Computed values

* Ta2PdAl3 (space group P63/mmc): PBEsol heat of formation -0.53 eV/atom
* CsRbHOCl (space group Cm), neutral H vacancy defect (VH), 30-atom cell, from the pure elements: PBEsol formation enthalpy 3.10 eV
* SrBi2O6 (space group P63/mcm), (10-11) surface, 8.8 Å film: PBEsol VBM depth below vacuum 7.24 eV
* CdHg4Se3Te2 (space group Imm2), (100) surface, 8.9 Å film: r2SCAN electron affinity χ 4.56 eV